Computed values

compound; space group; case; method; remark; result
the reaction ScBr3* + H* → ScBr2* + HBr* on Al/Sc-terminated Al3Sc(111) precovered with 10.3 H per nm²; -; 1.16 nm² cell; rev-vdW-DF2; "this method missed its lab check on clean surfaces' barriers; the layer rearranges into a higher form than its reference, and a lower one may exist; the path's real top is probably higher; only an estimate, as no saddle converged"; activation energy relative to the separately adsorbed reactants 2.36 eV
missing N atom near the interface of a Si₃N₄ film on GaN(1-100); -; at a depth of 1.3 Å in amorphous Si₃N₄ from interface 2, 3-fold coordinated by Si; HISS; "one site in one model; a metastable level in HSE06; not converged with the cell's size; the same calculation in HSE06 missed its lab check"; 0/-1 CTL relative to the GaN VBM 4.02 eV
otherwise H-covered Ge(001)-2×1; -; reaction I* + H* → HI(g) (recombinative desorption) at facing atoms of two dimer rows (Ge-I and Ge-H), 2.56 nm² cell; r2SCAN+rVV10; not checked against measurements; reaction energy ΔE_r to the isolated products 2.71 eV
amorphous HfO₂ bearing 6.7 fluorine atoms per square nanometer; -; C atom (bonded to H and 2 C) of intact adsorbed hexafluoroacetylacetone (enol), adsorption density 0.84 nm⁻²; PBEsol ΔSCF on r2SCAN+rVV10 geometries; "its lab check passed, but had no case like this; one small patch, and a learned potential made the glass; the surface is metastable, as it has a lower form; a bond of the surface opens"; C 1s BE (vs. E_vac of the adsorbate-free surface, one-point calibration to experiment) 290.47 eV
4H-carborundum; -; N_{C}-S_{C}, 4H, charge state 0, S = 1/2, hexagonal and quasi-cubic C sites, approximately Cs symmetry; r2SCAN on HSE06 geometries; probably depends on the cell's size; "total spin-up minus spin-down population of the C atoms 0.30 electrons; total spin-up minus spin-down population of the N atoms 0.00 electrons; total spin-up minus spin-down population of the S atoms 0.02 electrons; total spin-up minus spin-down population of the Si atoms 0.68 electrons"
gallium mononitride (GaN); -; Li_{Ga}-Liᵢ, charge +1, spin 1, about Cs symmetry, nucleus: Ga with 4 N at 1.91 to 1.98 Å and 1 Li at 2.63 Å, 1.98 Å from the atom with the most spin, mean of 2 alike; HSE06 hybrid DFT; the isotropic part lacks core polarization; "smallest-magnitude principal value of the ⁶⁹Ga hyperfine tensor -45.7 MHz; intermediate-magnitude principal value of the ⁶⁹Ga hyperfine tensor -48.3 MHz; gallium-69 hyperfine parameter along the principal axis of strongest coupling -48.7 MHz"
uncovered rutile SnO₂(110) surface; -; recoil ejection of O from the surface, outermost O atom held by 2 O-Sn bonds to the surface, recoil direction 50° from the outward normal with random open azimuth, 1.29 nm² cell, 0 K; r2SCAN meta-GGA; -; "mean length of its O-Sn bonds to the surface before the kick 1.98 Å; Bader partial charge on the recoil oxygen atom before it is kicked -1.19 e; average Bader charge on the bonded Sn neighbours prior to recoil 2.51 e"
θ-CuAl₂(001)/WC-type TaN(0001) coincidence interface with Al and Ta terminations respectively, W on an Al site; -; one impurity atom per 1.08 nm², near-coincidence match of 3:15 surface cells, in-plane rotation 15°, misfit accommodated by straining TaN 0.1% and -3.7%; RPBE; "not checked against measurements; an idealized interface, with no sites tried inside the TaN"; E_seg at the most stable segregation site, relative to a substitutional site in bulk CuAl₂ (negative if bound) -0.84 eV
carbon-doped oxide (SiCOH) with one CH3 per Si (amorphous Si₂₂C₂₂O₃₃H₆₆ model); -; reaction Si-CH3 + HBr → Si-Br + CH4 of one molecule with one Si-CH3 bond, for the bond that gave the lowest TS in the search; PBE0-D3(BJ) on r2SCAN+rVV10 geometries; "barely checked against measurements; the glass is a bond-switching model; probably about 0.2 eV too low, to judge by coupled cluster on molecules"; activation energy relative to the molecule's lowest-energy state next to the bond 1.38 eV
amorphous Ti₄₈Al₁₂C₄₀ (a-Ti₄₈Al₁₂C₄₀); -; melted and then quenched; DFT (PBEsol); "some light atoms bonded to each other; a learned potential made the glass"; mass density 4.37 g/cm^3
amorphous indium-gallium oxide (3:1 In:Ga); -; "In atom (neighbours O at 2.03, 2.09, 2.13 and 2.24 Å; nearest metal In at 2.90 Å; 2.02 Å from the defect) at an O vacancy with one H 3.4 Å away (charge 0; as H on metal; the missing O was bonded to 2 In and 1 Ga; the metals nearest to the vacant site are In at 2.0 Å, In at 2.1 Å, In at 3.4 Å, In at 3.5 Å and In at 3.7 Å)"; LAK on r2SCAN geometries; "a learned potential made the glass; this form is never the stable one in HSE06"; "integrated s spin density within the atom's PAW sphere 0.050 electrons; on-site p spin magnetisation within the PAW radius 0.058 electrons; d spin density integrated over the atom's PAW sphere 0.012 electrons"
clean InP(110) surface; -; "C atom (bonded to 3 H and Si; one of 3 alike) of intact adsorbed SiMe3(NMe2), adsorption density 0.68 nm⁻²"; r2SCAN ΔSCF on r2SCAN+rVV10 geometries; its lab check passed, but had no case like this; C 1s BE (vs. E_vac of the adsorbate-free surface, one-point calibration to experiment) 289.49 eV
*Si₃H₈ decomposition to *SiH₃SiH₂ + *SiH₃ over the Si-terminated (10-12) facet of NbSi₂ already covered by 5.2 I adatoms per nm²; -; 1.53 nm² surface supercell; rev-vdW-DF2; "this method missed its lab check on clean surfaces' barriers; DFT didn't follow the whole path"; E_TS relative to the gas-phase reactant 0.35 eV
amorphous In-Ga-Zn oxide (In:Ga:Zn = 3:2:1); -; "O atom (bonded to 1 In, 2 Ga and 1 Zn; 2.64 Å from the defect) at an O vacancy (charge 0; the missing O was bonded to 2 In, 1 Ga and 1 Zn; nearest metals In at 1.7 Å, Ga at 1.8 Å, Zn at 2.2 Å, In at 2.4 Å and In at 3.4 Å)"; r2SCAN meta-GGA; "such values missed their lab check; a learned potential made the glass"; "nuclear quadrupole coupling constant C_Q of ¹⁷O 1.89 MHz; asymmetry parameter η of the electric field gradient tensor 0.22"
tetragonal Nb₄N₃; I4/mmm, tetragonal; O at a vacancy trap on the Nb sublattice, the lowest of the inequivalent Nb sites, O next to 5 Nb, host N displaced off the lattice sites; r2SCAN meta-GGA; rough, from a coarse k-mesh; trace of the relaxation volume tensor -2.3 Å³
m-phase Hf₀.₅Zr₀.₅O₂ (P21/c) containing aluminum at 6.25% and tantalum at 6.25% of all cations; -; epitaxially strained to the (001) plane of the polar phase at 0% biaxial strain, in its own lowest-energy orientation, single Hf₁₄Zr₁₄Al₂Ta₂O₆₄ SQS; r2SCAN+rVV10; not checked against measurements; energy relative to the polar o-phase (Pca2_1) film -23.2 meV per formula unit
gaseous Si(OMe)3(Me-amd); -; name: (N,N'-dimethylacetamidinato)trimethoxysilane; G0W0@ωB97X-D3(BJ)//ωB97X-D3(BJ); -; "negative of the energy of occupied level 19 relative to vacuum, counted from the highest, degenerate levels grouped 15.8 eV; negative of the energy of occupied level 20 relative to vacuum, counted from the highest, degenerate levels grouped 15.9 eV; negative of the energy of occupied level 21 relative to vacuum, counted from the highest, degenerate levels grouped 16.4 eV; negative of the energy of occupied level 22 relative to vacuum, counted from the highest, degenerate levels grouped 17.2 eV; negative of the energy of occupied level 23 relative to vacuum, counted from the highest, degenerate levels grouped 18.4 eV"
self-trapped holes (a peroxide at charge +2) in amorphous In-Ga oxide (In:Ga = 1:5); -; on atoms within several Å of an O site at the top of the valence band, initially bonded to Ga (1.77 Å) and Ga (1.78 Å); r2SCAN meta-GGA; "a learned potential made the glass; not checked against measurements, and a related check on crystals missed; one site in one model"; "E_CBM - E(0/2+) 1.80 eV; E(0/2+) - E_VBM 0.19 eV"
non-crystalline SiCN hydrogenated to 21 at.% H (cell formula Si₄₆N₃₂C₂₆H₂₈); -; reaction Si-N + HCl → Si-Cl + H-N of one molecule with one Si-N bond, local environment of one typical 1.73 Å bond: 1 H, 2 N and 1 C around the attacked Si, 3 Si around the departing N, with angles of 123° and 126° to the bond at the latter; PBE0-D3(BJ) on r2SCAN+rVV10 geometries; "the same calculation in r2SCAN+rVV10 missed its lab check on reaction energies; the glass is a bond-switching model; other bonds change too; this glass's gap and easiest reactions may be those of defects; the molecule splits at another bond first; the attacked bond doesn't fully break"; product-state energy with the free molecule plus empty glass as the zero of energy (negative = more stable) 1.97 eV
gaseous V2(OiPr)8 in the saturated vapor over solid V2(OiPr)8; -; molecular solid crystallizing in P-1, primitive cell containing 1 formula unit; r2SCAN-D4//rev-vdW-DF2; "the same calculation in rev-vdW-DF2 missed its lab check on differences between like compounds; melting and decomposition are ignored; this method overstates metal-organics' vapor pressures, on average over tenfold"; mole fraction at T(P_vap = 1 Torr) 9.1e-05
bimolecular gas-phase exchange RuH₂(O)F₂ + SiH₄ → RuH₃(O)F + SiH₃F; -; -; transition-state theory with Eckart tunneling on PBE0-D3(BJ)//ωB97X-D3(BJ); "not checked against measurements; a species has a lower, rearranged form"; "common logarithm of the high-pressure limiting rate coefficient in cm³ molecule⁻¹ s⁻¹ at 100 °C -17.4; common logarithm of the high-pressure limiting rate coefficient in cm³ molecule⁻¹ s⁻¹ at 200 °C -16.5; common logarithm of the high-pressure limiting rate coefficient in cm³ molecule⁻¹ s⁻¹ at 300 °C -16.0; common logarithm of the high-pressure limiting rate coefficient in cm³ molecule⁻¹ s⁻¹ at 400 °C -15.5"
a-In–Ga–Zn–O with cation ratio In:Ga:Zn = 5:1:6; -; "O atom (bonded to 4 Zn; 3.33 Å from the defect) at an O vacancy (charge +2; the missing O was bonded to 1 In and 3 Zn; nearest metals Zn at 2.2 Å, In at 2.3 Å, Zn at 2.3 Å, Zn at 2.9 Å and Zn at 3.7 Å)"; r2SCAN meta-GGA; "not checked against measurements; a learned potential made the glass; includes a lasting rearrangement of the glass; without the cell's charged background, about 0.2 eV higher per unit of positive charge; with the core hole its sign may differ"; "initial-state O 1s core-level binding energy shift relative to the O average in the defect-free film 0.63 eV; O 1s binding energy shift in the initial-state approximation, relative to the same atom without the defect 0.54 eV"
gas-phase reaction between SiH(CH₃)₃ and GeH₂ yielding the insertion product CH₃Si(CH₃)₂GeH₃; -; -; ωB97X-D3(BJ); -; "Si Hirshfeld charge (product) 0.30 e; Ge Hirshfeld charge (product) 0.14 e"
loss of H⁺ and H₂O from the neutral complex [Zr(H₃SiO₄)₂(OH)₂(H₂O)₃] to form [Zr(H₃SiO₄)₂(OH)₃(H₂O)]⁻ in water; -; ligand, in any protonation state: silicate; ωB97M-V/C-PCM//B3LYP-D4 with no outer waters and a literature proton hydration energy; the same calculation in ωB97M-V/SMD missed its lab check; acid dissociation constant (pKa) at 25 °C 2.3